Calculated properties

cubic perovskite NbBaO3 by MACE-MPA-0 (machine-learned potential) → lowest zone-center optical phonon frequency (negative if imaginary) 113.0 cm-1